First-principles data

Pt$_{2}$Te in P6$_{3}$/mmc | SOGGA | near-Fermi-level density of states (DOS, window half-width ≈ 0.2 eV): 0.454 states/eV per atom
hcp hafnium | r2SCAN meta-GGA | near-Fermi-level density of states (DOS, window half-width ≈ 0.2 eV): 0.668 states/eV per atom | average electron speed at the Fermi level: 4.603 10⁵ m/s | unscreened plasma energy averaged over polarisation directions: 4.291 eV | basal-plane Drude plasma energy ħω_p: 4.229 eV | c-axis Drude plasma frequency: 4.413 eV | bulk resistivity × MFP, directional mean: 14.08 10⁻¹⁶ Ω m²
Hg$_{2}$Mn$_{3}$S$_{2}$Te$_{3}$ in R3m, on the lattice of Hg2Zn3S2Te3 | DFT-LDA | near-Fermi-level density of states (DOS, window half-width ≈ 0.2 eV): 0.254 states/eV per atom | spin polarization around the Fermi energy: -50.20 % | largest local spin magnetic moment μ$_{spin}$: 4.775 Bohr magnetons
MoVW$_{2}$ in Fm-3m, on the lattice of Nb2VMo | HSE06 hybrid DFT | near-Fermi-level density of states (DOS, window half-width ≈ 0.2 eV): 0.354 states/eV per atom | average electron speed at the Fermi level: 7.778 10⁵ m/s
AlIrMoW in Pmmm | DFT-LDA | near-Fermi-level density of states (DOS, window half-width ≈ 0.2 eV): 0.480 states/eV per atom
Ga$_{2}$Pd$_{2}$ScY in P-3m1 | HSE06 hybrid DFT | near-Fermi-level density of states (DOS, window half-width ≈ 0.2 eV): 0.426 states/eV per atom
AsBi$_{2}$SbTl$_{4}$ in I-4 | DFT-LDA | near-Fermi-level density of states (DOS, window half-width ≈ 0.2 eV): 0.198 states/eV per atom
MoNiRu in P-6m2 | r2SCAN meta-GGA | near-Fermi-level density of states (DOS, window half-width ≈ 0.2 eV): 1.457 states/eV per atom | average electron speed at the Fermi level: 2.904 10⁵ m/s
ordered VGe$_{0.25}$Sn$_{0.75}$ in P-43m | DFT (PBEsol) (remark: not the ground state) | near-Fermi-level density of states (DOS, window half-width ≈ 0.2 eV): 2.032 states/eV per atom | spin polarization around the Fermi energy: 72.00 % | largest local spin magnetic moment μ$_{spin}$: 1.044 Bohr magnetons
Pd$_{2}$RhSn in P4/mmm | HSE06 hybrid DFT | near-Fermi-level density of states (DOS, window half-width ≈ 0.2 eV): 0.648 states/eV per atom | average electron speed at the Fermi level: 3.928 10⁵ m/s | Voigt–Reuss–Hill shear modulus: 55.47 GPa | Hill Young's modulus E$_{H}$: 151.3 GPa | elastic modulus C$_{11}$: 237.3 GPa | elastic modulus C$_{12}$: 178.1 GPa
Mg2La3In in P4/mmm | BEEF-vdW (remark: doubtful: the average over energy may be far from the value at the Fermi level itself, and can even change the other way) | near-Fermi-level density of states (DOS, window half-width ≈ 0.2 eV): 1.276 states/eV per atom
Mo6IrAl in Pm-3 | r2SCAN meta-GGA (remark: doubtful) | near-Fermi-level density of states (DOS, window half-width ≈ 0.2 eV): 1.019 states/eV per atom